Simulation summary

| compound | space group | case | theory | result |
|---|---|---|---|---|
| NpFe4Al8 intermetallic | I4/mmm | Si substitutional on Al (14-fold site), doped with 12.5% silicon | r2SCAN+SOC | average DOS within approximately ±0.4 eV of the Fermi level 0.561 states/eV per atom; net spin magnetization integrated over the cell 9.546 Bohr magnetons; maximum site-projected spin moment 3.165 Bohr magnetons; maximum absolute site-resolved orbital moment m_orb 1.376 Bohr magnetons |
| B7N5P2 | R3m | - | MACE-MPA-0 (machine-learned potential) | C44 179.6 GPa; VRH Poisson's ratio 0.260; Vickers hardness (empirical model) 26.01 GPa |